Computed values

Zr5HfN3(010) (Cmmm, orthorhombic), Zr-terminated, with Zr2N2 and Hf beneath / r²SCAN / shift of the outer Zr atoms toward the vacuum, relative to the slab midplane -0.17 Å
ReMgSr2O6(20-1) (C2/m, monoclinic), terminated by half a plane of Mg, with SrO2 beneath / r²SCAN / shift of the outer Mg atoms toward the vacuum, relative to the slab midplane -0.31 Å
C3H8Cl5N2NaO2Os (P-1), (101) surface, ending in H over O / r²SCAN+rVV10 / shift of the outer H atoms toward the vacuum, relative to the slab midplane -0.67 Å
LaPd2In (P63/mmc), (10-10) surface, ending in half a plane of In over LaPd2 / r²SCAN / shift of the outer In atoms toward the vacuum, relative to the slab midplane -0.11 Å